Simulation summary

hydroxylated α-cristobalite SiO₂(101) (4.9 OH/nm², as single silanols) with 0.6 HF/nm² added, recoil ejection of F from the surface, outward normal impulse on the fluorine atom, bound to 1 surface silicon atom and recessed 1.62 Å from the highest atom, 1.63 nm² simulation cell at 0 K
functional: r²SCAN molecular dynamics
remark: not checked against measurements
outward kinetic energy left to the F once it has escaped (estimated after a recoil of 8.628 eV): 0.34 eV
outward kinetic energy left to the F once it has escaped (estimated after a recoil of 8.96 eV): 0.83 eV
outward kinetic energy left to the F once it has escaped (estimated after a recoil of 10.31 eV): 1.96 eV

a-HfO₂ with 6.7 OH per nm², modified by swapping OH for F at 3.3 per nm², recoil ejection of F from the surface, PKA: F with 2 F–Hf bonds to the surface, depth from topmost atom: 1.93 Å, direction: outward normal, cell: 1.19 nm², temperature: 0 K
functional: r²SCAN molecular dynamics
remark: not checked against measurements; a learned potential made the glass
outward kinetic energy left to the F once it has escaped (estimated after a recoil of 10.98 eV): 1.68 eV